Computed values

- hexagonal Ni<sub>5</sub>Zn [P6<sub>3</sub>/mcm, No. 193], (11-20) slab: r2SCAN work function 4.74 eV
- monoclinic Mg<sub>2</sub>Cd<sub>3</sub>S<sub>5</sub> [C2/m, No. 12]: r²SCAN+rVV10 net magnetic moment 0.00 μB/atom
- monoclinic CeCuCl<sub>6</sub> [P2/c, No. 13]: r²SCAN+U density 3.40 g/cm³
- triclinic GeBN<sub>2</sub>Cl [P1, No. 1]: r²SCAN+rVV10 volume 17.0 Å³/atom
- monoclinic Cu<sub>2</sub>MnHfS<sub>4</sub> [Pm, No. 6]: r²SCAN+rVV10 volume 17.7 Å³/atom
- monoclinic WSiO<sub>4</sub> [C2/m, No. 12]: HSE06 Young's modulus in HSE06 455 GPa, shear modulus in HSE06 180 GPa, bulk modulus 320 GPa
- trigonal InTa<sub>2</sub>N<sub>2</sub> [P3m1, No. 156]: r2SCAN density 12.37 g/cm³, energy above competing phases 371 meV/atom, cohesive energy 6.29 eV/atom, states at Fermi level 0.44 per eV per atom
- Hg2TeI2 [I-42d], (213) surface: r²SCAN+rVV10 surface energy 0.13 J/m2
- trigonal cobalt monocarbide (CoC) [P-3m1, No. 164]: r²SCAN+rVV10 (remark: the magnetic order is undecided) net magnetic moment 0.89 μB/atom
- tetragonal TaCo<sub>6</sub>Ni [P4/mmm, No. 123], (1 1 2) slab: r2SCAN surface energy 2.43 J/m2
- orthorhombic Ge<sub>2</sub>MoN<sub>4</sub> [Imma, No. 74]: r2SCAN formation energy -0.06 eV/atom
- monoclinic Gd<sub>2</sub>RuO<sub>5</sub> [C2/c, No. 15]: r2SCAN formation energy -2.73 eV/atom
- half-Heusler VCoSb, (1 0 0) slab: r²SCAN+rVV10 work function 4.02 eV
- monoclinic Zr<sub>2</sub>WO<sub>7</sub> [Pc, No. 7]: r²SCAN+rVV10 formation energy -3.18 eV/atom
- ScIn3Se6 [C2/m]: r²SCAN+rVV10 volume 25.3 Å³/atom
- Ti5Nb2Mn9Zn2 [C2]: r2SCAN volume 15.1 Å³/atom
- Ni2Pd [P-3m1]: r²SCAN+rVV10 volume 12.1 Å³/atom
- monoclinic Sr<sub>3</sub>Zn<sub>2</sub>O<sub>5</sub> [C2, No. 5]: r2SCAN volume 15.4 Å³/atom
- tetragonal manganese(II) phosphide (Mn<sub>3</sub>P<sub>2</sub>) [P4<sub>2</sub>/nmc, No. 137]: r²SCAN+rVV10 volume 18.1 Å³/atom
- rhombohedral TiTaN<sub>3</sub> [R3c, No. 161], (01-15) slab: r2SCAN surface energy 1.70 J/m2
- tetragonal Hg<sub>2</sub>GeSiAs<sub>4</sub> [I-4, No. 82]: HSE06 with spin-orbit coupling calculated band gap 0.00 eV
- monoclinic Fe<sub>3</sub>Ni<sub>3</sub>Sb<sub>4</sub> [P2/m, No. 10]: r²SCAN+rVV10 (remark: the magnetic order is undecided) largest atomic moment 2.83 μB, size of the spin polarisation at Fermi level 24 %
- rhombohedral LaPrAl<sub>2</sub>O<sub>6</sub> [R32, No. 155]: r2SCAN volume 10.8 Å³/atom
- hexagonal Li<sub>2</sub>MgAs<sub>2</sub> [P6<sub>3</sub>mc, No. 186]: r²SCAN+rVV10 density 3.17 g/cm³, energy above competing phases 160 meV/atom, cohesive energy 2.83 eV/atom, states at Fermi level 0.15 per eV per atom